Calculated properties

Sc-Zr-In compound ScZr<sub>2</sub>In<sub>3</sub> in Cmmm, (1 0 0)-oriented surface, 6.6 Å thick layer by GGA-PBEsol -> density of electronic states g(E) within roughly 0.2 eV on either side of the Fermi level 1.199 states/eV per atom
Co-Cu-Al compound CoCu<sub>2</sub>Al<sub>4</sub> in C2/m, (1 1 0)-oriented surface, 7.9 Å thick layer by r2SCAN+rVV10 -> density of electronic states g(E) within roughly 0.2 eV on either side of the Fermi level 0.471 states/eV per atom
Ta-Ni compound Ta<sub>3</sub>Ni<sub>2</sub> in I4/mmm, (1 1 0)-oriented surface, 6.7 Å thick layer by HSE -> density of electronic states g(E) within roughly 0.2 eV on either side of the Fermi level 0.944 states/eV per atom
Rh-Au-Cu compound RhAuCu<sub>2</sub> in P4/mmm, (1 1 0)-oriented surface, 5.8 Å thick layer by rVV10 -> density of electronic states g(E) within roughly 0.2 eV on either side of the Fermi level 1.218 states/eV per atom